Simulation summary

Task: estimate the r2SCAN+rVV10 result for N adatom on clean Cu(110) (adsorbate density 0.93 nm^-2).
Answer: minimum N-Cu distance between adsorbate N and surface Cu 1.94 Å